| compound | functional | remark | reaction energy relative to isolated adsorbed species, without coadsorbate interactions [eV] |
|---|---|---|---|
| decomposition of adsorbed SiF₃N(CH₃)₂ to adsorbed N(CH₃)₂ and adsorbed SiF₃ on Si/Ti-terminated Ti₅Si₃(0001) | optB88-vdW//rev-vdW-DF2 | not checked against measurements; the program warned about an electronic state | -0.54 |